crystal  symmetry  case  functional  E<sub>surf</sub> [J/m²]
Ga<sub>4</sub>ZrO<sub>8</sub>  C2/m  (001)-oriented surface  r2SCAN  1.1
ThB4  P4/mbm  (221) surface  r2SCAN+rVV10  2.2